{"formula": "CuCdVO4", "sg": "Cmcm", "xc": "r2SCAN+U", "modulus of elasticity in shear [GPa]": 36, "Young's modulus E [GPa]": 99}
{"formula": "orthorhombic MnFe₅", "sg": "Cmmm, orthorhombic", "xc": "DFT-r2SCAN", "magnetic moment [Bohr magnetons per atom]": 2.83}
{"formula": "sulvanite-type copper vanadium telluride", "sg": "P4̄3m, cubic", "case": "temperature: 600, carriers: electrons, doping: 19", "xc": "r2SCAN's bands with HSE06's correction to the gap (with spin-orbit coupling)", "calculated band-gap energy (incl. SOC) [eV]": 1.01}
{"formula": "monoclinic ZnNi₄O₅(312̄)", "sg": "C2/m, monoclinic", "xc": "r2SCAN+U", "IP [eV]": 5.19}